Simulation summary

Calculations on amorphous IGTO (Sn:In:Ga = 38:35:27) with r2SCAN+rVV10 (remark: a learned potential made the glass) yield a harmonic cV at 100 K of 0.166 kJ/(kg K), a harmonic cV at 150 K of 0.246 kJ/(kg K), a harmonic cV at 200 K of 0.309 kJ/(kg K), a harmonic cV at 250 K of 0.356 kJ/(kg K), a harmonic cV at 300 K of 0.390 kJ/(kg K) and a harmonic cV at 400 K of 0.434 kJ/(kg K).
With r2SCAN+rVV10, we obtain for amorphous Se-Te-Sb-Ge (12 at.% Te, 11 at.% Sb and 10 at.% Ge, balance Se) (remark: a learned potential made the glass) a harmonic cV at 100 K of 0.206 kJ/(kg K), a harmonic cV at 150 K of 0.240 kJ/(kg K), a harmonic cV at 200 K of 0.255 kJ/(kg K), a harmonic cV at 250 K of 0.264 kJ/(kg K), a harmonic cV at 300 K of 0.269 kJ/(kg K) and a harmonic cV at 400 K of 0.274 kJ/(kg K).